DFT results

With ωB97M-V/C-PCM//B3LYP-D4, we obtain for the aqueous cleavage of the Si-N bond of SiH-NH at a corner of the cage Si4(NH)6, whose other corners bear H (a cluster model of silicon nitride) by water (helped by H3PO4) (3 further explicit waters, etchant at 1 mol/L, associative path) (remark: this method missed its lab check; in ωB97M-V/SMD it lies below a neighboring minimum, so is no barrier from that side) a relative Gibbs energy of TS2 (Si-N cleavage and H transfer, 25 °C, separated reactants = 0) of 2.0 kJ mol⁻¹.
With DD-PBE0, we obtain for an O vacancy in amorphous InGaZnO4 of low density (5.24 g/cm³) (168-atom sample no. 3, Fermi level at the conduction band minimum, against ½O2) (remark: a learned potential made the glass; not checked against measurements; corrected for the glass's own relaxation) a formation energy of the most stable site plus percolation barrier for migration, charge +2 of 4.81 eV.